compound & symmetry & case & functional & remark & lowest barrier to long-range interstitial Cu migration with the HSE06 hybrid functional [eV] \\
\hline
pyrochlore yttrium dititanate & Fd-3m & ion: Cu, by: interstitial, directions: 1 & HSE06 (on a learned potential's structures, which DFT didn't relax again where its forces were small, with any size correction from that potential's own relaxations, and in HSE06's lattice) & - & 1.303 \\
lead metastannate (PbSnO3) & I4/m & - & a search for hops corrected in HSE06 (with a learned potential, which alone relaxed some or all structures) & - & 0.293 \\
YInO3 & P63cm & - & HSE06 (on a learned potential's structures, which DFT didn't relax again where its forces were small, with any size correction from that potential's own relaxations, and in HSE06's lattice) & - & 0.739 \\
Hf2GeO6 & C2/m & - & a search for hops corrected in HSE06 (with a learned potential, which alone relaxed some or all structures) & here with no correction for the supercell's size & 0.787 \\
calcium pyrovanadate (Ca2V2O7) & P-1 & ion: Cu, by: interstitial, directions: 1 & a search for hops corrected in HSE06 (with a learned potential, which alone relaxed some or all structures) & - & 0.835 \\
GdScO3 & Pnma & - & HSE06 (on a learned potential's structures, which DFT didn't relax again where its forces were small, with any size correction from that potential's own relaxations, and in HSE06's lattice) & - & 0.398 \\
La6IrO12 & R-3 & - & a search for hops corrected in HSE06 (with a learned potential, which alone relaxed some or all structures) & - & 1.542 \\
Mg3WO6 & R-3 & - & a search for hops corrected in HSE06 (with a learned potential, which alone relaxed some or all structures) & - & 0.624 \\